Calculated properties

Q: What does r2SCAN give for a (011)-oriented surface of Rb₃PO₄ (No. 62) (top layer Rb, then Rb and O)?
A: The surface energy per unit area is 0.3 J m-2.

Task: estimate the r2SCAN result for a (100)-oriented surface of SmCo₂In (No. 51) (top layer a half layer of Co, then SmCoIn).
Answer: surface energy per unit area 1.4 J m-2

Task: estimate the r2SCAN+rVV10 result for a (010)-oriented surface of GeSb₂Te₄ (No. 55) (top layer Te, then Sb, from the bulk band edges).
Answer: EA 4.3 eV

Q: What does HSE06 give for the (110) surface of Sr2Ru3O8 (C2/m) (ending in O over O and Sr, from the bulk band edges)?
A: The valence band maximum below the vacuum level is 4.7 eV.

Q: What does r2SCAN with HSE06 band edges give for the V_Cu defect in Cu₂SiSeS₂ (No. 44) (in the growth environment that most promotes this defect)?
A: The E_f(q = 0, E_F = E_VBM) is 0.83 eV and the E_f(q = -1, E_F = E_VBM) is 0.89 eV.

Q: What does r2SCAN with HSE06 band edges give for Sn on In's site in CuMg2InS4 (I-42m) (in the growth that favours it most)?
A: The formation energy (E_F = E_g/2) is 0.44 eV.

Task: estimate the r2SCAN result for Pb₄ZrTi₃O₁₂ (No. 107).
Answer: average volume per atom 13 A^3/atom

Q: What does r2SCAN+rVV10 give for Ca₃Rh (No. 63)?
A: The ΔH_f is -0.3 eV atom⁻¹.